Calculated properties

Compound; Symmetry; System; Method; Migration barrier in all three directions [eV]
Ba2V3O9; P21, monoclinic; migration of the Ba vacancy, ion charge: 2, path: the easiest that leads in all three directions; r2SCAN+U on a learned potential's paths; 2.84
CaMgAu; Pnma; Au migration by the vacancy mechanism, path: the easiest that leads in all three directions; r2SCAN on a learned potential's paths; 2.53
Ti8C5; R-3m, rhombohedral; migration of the Ti vacancy, path: the easiest that leads in all three directions; r2SCAN on a learned potential's paths; 3.95
Ag2CdSiSe2S2; C2, monoclinic; migration of the Ag vacancy, ion charge: 1, path: the easiest that leads in all three directions; r2SCAN on a learned potential's paths; 1.06
SrV4O9; P4/n, tetragonal; interstitial Sr (Sr_i) diffusion, ion charge: 2, path: the easiest that leads in all three directions; r2SCAN+U on a learned potential's paths; 5.58
Ca6Pd2Bi; Immm; Ca migration by the vacancy mechanism, path: the easiest that leads in all three directions; r2SCAN on a learned potential's paths; 0.68
wurtz-stannite Cu2HgSiS4; -; migration of the Cu vacancy, ion charge: 1, path: the easiest that leads in all three directions; r2SCAN on a learned potential's paths; 0.93
KUO2(NO3)3; C2/c, monoclinic; migration of the K vacancy, ion charge: 1, path: the easiest that leads in all three directions; r2SCAN on a learned potential's paths; 1.54
Ca3Ga2O6; I4/mmm; Ca migration by the vacancy mechanism, charge: 2, path: the easiest that leads in all three directions; r2SCAN on a learned potential's paths; 3.09
NaCl-type CaSe; -; interstitial Se (Se_i) diffusion, path: the easiest that leads in all three directions; r2SCAN+rVV10 on a learned potential's paths; 0.38
GaNbO4; C2/m, monoclinic; migration of the O vacancy, ion charge: -2, path: the easiest that leads in all three directions; r2SCAN on a learned potential's paths; 1.88
SrIrO4; C2/c, monoclinic; migration of the Sr vacancy, ion charge: 2, path: the easiest that leads in all three directions; r2SCAN on a learned potential's paths; 1.14
CaMg2; P63/mmc, hexagonal; interstitial Mg (Mg_i) diffusion, path: the easiest that leads in all three directions; r2SCAN on a learned potential's paths; 0.17
EuIn2P2; P63/mmc, hexagonal; interstitial In (In_i) diffusion, path: the easiest that leads in all three directions; r2SCAN+rVV10 on a learned potential's paths; 3.10
Cd3BeS4; I-42m, tetragonal; interstitial Be (Be_i) diffusion, ion charge: 2, path: the easiest that leads in all three directions; r2SCAN on a learned potential's paths; 1.65
Tb4HfAl15; R-3m, rhombohedral; migration of the Al vacancy, path: the easiest that leads in all three directions; r2SCAN on a learned potential's paths; 0.91
ZnRuO4; P2/c, monoclinic; interstitial Zn (Zn_i) diffusion, ion charge: 2, path: the easiest that leads in all three directions; r2SCAN on a learned potential's paths; 1.23
zincblende HgSe; -; interstitial Se (Se_i) diffusion, path: the easiest that leads in all three directions; r2SCAN+rVV10 on a learned potential's paths; 0.09
Cs2UO4; I4/mmm, tetragonal; interstitial Cs (Cs_i) diffusion, ion charge: 1, path: the easiest that leads in all three directions; r2SCAN on a learned potential's paths; 2.67
Ti5B6; Cmmm; B migration by the vacancy mechanism, path: the easiest that leads in all three directions; r2SCAN on a learned potential's paths; 5.99
Be2Ge2AsP3; C2, monoclinic; interstitial Be (Be_i) diffusion, ion charge: 2, path: the easiest that leads in all three directions; r2SCAN on a learned potential's paths; 0.62
Sr2Nb5O9; P4/mmm, tetragonal; interstitial O (O_i) diffusion, path: the easiest that leads in all three directions; r2SCAN on a learned potential's paths; 2.33
NiPdF6; R-3; F migration by the vacancy mechanism, charge: -1, path: the easiest that leads in all three directions; r2SCAN+U on a learned potential's paths; 1.37
La2SbTe; P4/mmm, tetragonal; interstitial La (La_i) diffusion, path: the easiest that leads in all three directions; r2SCAN+rVV10 on a learned potential's paths; 0.61